Formula	Symmetry	Case	Functional	Result
monoclinic InTaO4 (indium tantalate)	C2, monoclinic	-	r2SCAN meta-GGA	unit-cell parameter a 9.664 Å; unit-cell parameter b 11.58 Å; cell parameter along the c axis 7.096 Å; volumetric mass density 8.180 g/cc; mean nearest-neighbour distance 1.965 Å; conventional unit-cell parameter β 132.6 °
HfTe3	P21/m	S substituting for Te (site 1 of 3), 1 in 24	r²SCAN+D3(BJ)	unit-cell parameter a 5.849 Å; unit-cell parameter b 3.900 Å; cell parameter along the c axis 10.19 Å; mean distance between the dopant and its 4 nearest neighbours 2.730 Å; volumetric strain based on volume per atom -0.653 %